Calculated properties

Calculations on a C atom (in C2H6NSb; bonded to 3 H and N; one of 2 alike) of the adsorbed product of the step O-H* + O-Sb(NMe2)2* → (O)2Sb(NMe2)* + HNMe2 (earlier: Sb(NMe2)3 binds at O-H and loses NMe2 as HNMe2) on am-SiO2 with a surface OH concentration of 4.1 per nm² (areal coverage of 0.69 per square nanometer) with PBEsol ΔSCF on r2SCAN+rVV10 geometries (remark: not checked against measurements; one small patch, and a learned potential made the glass; the surface is metastable, as it has a lower form; the product may have lower forms; less sure, as electrons probably drifted into a level that the hole pulls down) yield a core-level C 1s binding-energy shift (relative to C bonded to 3 H and N in gaseous Sb(NMe2)3) of 0.25 eV. With PBEsol ΔSCF on r2SCAN+rVV10 geometries, we obtain for a C atom (bonded to 3 H and C; one of 2 alike) of intact adsorbed HNEt2 on hydroxylated monoclinic HfO2(-111) surface (2.3 terminal OH/nm², 2.3 bridging OH/nm²) (areal coverage of 0.76 per square nanometer) (remark: not checked against measurements) a core-level C 1s binding-energy shift (relative to C bonded to 3 H and C in gaseous HNEt2) of -0.93 eV.